Calculated properties

r2SCAN+rVV10 run on La6SeCl8 (R-3, No. 148) finished: interband ε2 (0.5 eV) = 20, interband ε2 (0.75 eV) = 6.9, interband ε2 (1 eV) = 5.4, interband ε2 (1.25 eV) = 4.8, interband ε2 (1.5 eV) = 7.7, interband ε2 (2 eV) = 9.3
r2SCAN+rVV10 run on LiRaSb (P6_3/mmc, No. 194) finished: nearest neighbours (Li–Sb) = 2.87 Å, nearest neighbours (Li–Ra) = 3.73 Å
HSE06 run on BaAgSeBr (R-3m) finished: calculated least direct gap = 2.49 eV, calculated band gap with spin-orbit coupling = 2.41 eV
r²SCAN run on Au4In3Sn3 (P3m1, No. 156) finished: elastic constant (C11) = 99.2 GPa, elastic constant (C12) = 70.7 GPa, elastic constant (C13) = 56.2 GPa, elastic constant (C33) = 130 GPa, elastic constant (C44) = 14.9 GPa, elastic constant (C14) = 1.5 GPa
r²SCAN run on Co4PdPt4 (I4/mmm) finished: field gradient Vzz (Co) = -2.37 ×10²¹ V/m², field gradient's asymmetry (Co) = 0.85, quadrupole coupling size (Co) = 24.0 MHz, highest NQR line (Co) = 4.75 MHz, field gradient Vzz (Pd) = -3.61 ×10²¹ V/m², field gradient's asymmetry (Pd) = 0.00
r²SCAN run on CaCrAs2 (R-3m, No. 166) finished: absorption of a small sphere in water (400 to 700 nm) = 14 μm²/μm³, absorption of a small sphere in water (700 to 1350 nm) = 11 μm²/μm³
r²SCAN run on Sr2PtAu3In4 (P-4m2, No. 115) finished: unscreened plasma energy of free electrons = 4.94 eV, least unscreened plasma energy over polarisations = 3.60 eV, lowest plasmon = 10.82 eV, plasmonic quality −ε1/ε2 at 633 nm = 1.0, sunlight absorbed by an opaque piece = 30 %, daylight through a 10 nm film = 33 %
r²SCAN run on Ca2Ir2Ge2B (C2/m, No. 12) finished: colour CIELAB (L*) = 69, colour CIELAB (a*) = 2, colour CIELAB (b*) = -2, colour CIELAB (C*) = 3
r²SCAN run on CaPtIn4 (Cmcm) finished: mean Bader basin volume (Ca) = 15.1 Å³, mean Bader basin volume (Pt) = 26.4 Å³, mean Bader basin volume (In) = 25.0 Å³
r²SCAN run on Ca7IrN6 (Ibam, No. 72) finished: elastic constant (C44) = 41.4 GPa, elastic constant (C55) = 36.3 GPa, elastic constant (C66) = 51.3 GPa
r2SCAN+rVV10 run on C16H22N8NiO10 (P-1, No. 2) finished: volume = 9.0 Å³/atom
r²SCAN run on ScZrSe (Cmcm, No. 63) finished: shear modulus = 53.4 GPa, Young's modulus = 133 GPa, Poisson ratio = 0.25, density = 5.45 g/cm³, hydrostatic bulk modulus = 88.2 GPa, universal anisotropy index = 0.59
r2SCAN+rVV10 run on Mn2TaTe3 (P2_1/m, No. 11) finished: nearest neighbours (Mn–Te) = 2.65 Å, nearest neighbours (Ta–Te) = 2.83 Å
r²SCAN run on BaAu4In2 (I4/mcm) finished: states at the Fermi level per eV per atom of its element (Ba 5d) = 0.64, states at the Fermi level per eV per atom of its element (Au 5d) = 0.10, states at the Fermi level per eV per atom of its element (In 5s) = 0.084, states at the Fermi level per eV per atom of its element (In 5p) = 0.62
r²SCAN run on Hf6ZnAs2 (P-62m) finished: states at the Fermi level = 0.36 per eV per atom
r²SCAN run on Zr3NiGa3 (C2/m) finished: states at the Fermi level = 0.63 per eV per atom
r2SCAN+U run on YMnF5 (C2/c) finished: formation energy = -3.77 eV/atom
r2SCAN+U run on Pb2NiPdO6 (R3, No. 146) finished: formation energy = -0.96 eV/atom
r²SCAN run on La4Rh3Zn (Pmm2, No. 25) finished: calculated band gap = 0.00 eV
r²SCAN run on Sc4MgCo3 (P4/mmm, No. 123) (remark: metallic, and in good metals electrons carry most of the heat) finished: bulk over shear modulus = 1.44, longitudinal sound speed = 5.73 km/s, transverse sound speed = 3.44 km/s, mean sound speed = 3.81 km/s, Debye temperature = 435 K, minimum lattice thermal conductivity = 1.0 W/(m K)
r²SCAN run on SrPt2InSi (P4/nmm) finished: states at Fermi level with spin-orbit coupling = 0.50 per eV per atom
r²SCAN run on Ba8PtAu4 (R-3m, No. 166) finished: elastic constant (C11) = 29.8 GPa, elastic constant (C12) = 12.8 GPa, elastic constant (C13) = 12.8 GPa, elastic constant (C33) = 28.0 GPa, elastic constant (C44) = 9.8 GPa, elastic constant (C14) = -0.9 GPa
r²SCAN run on V2Au (C2/m, No. 12) finished: log moment slope with log volume = 5.68, hydrostatic bulk modulus = 153 GPa
r²SCAN run on Pt2GaGe (Pmmn, No. 59) finished: electrons per atom (filled shells, Ge 4s) = 1.5, band centre from the Fermi level (filled shells, Ge 4s) = -9.20 eV, electrons per atom (filled shells, Ge 4p) = 2.6, band centre from the Fermi level (filled shells, Ge 4p) = -4.42 eV